Computed values

1. Ga3AlN4 (space group Cm), Cm order with 29% unlike pairs: DFT (PBE) energy per atom referenced to the Cm-ordered phase with 33% unlike pairs -0.726 meV atom⁻¹
2. AgCdVO₄ (space group Pnma), uniaxial strain ε = -3.6% along [001]: DFT (PBE) maximum distance from O to its first-shell neighbors 1.790 angstrom, average transverse strain 1.322 %
3. TiRuC (space group P-62m): DFT (PBE) ΔE_f -0.30 eV atom⁻¹
4. ScHfCu₂ (space group Pm): DFT (PBEsol) (remark: doubtful) cell volume per atom 16.6 Å³/atom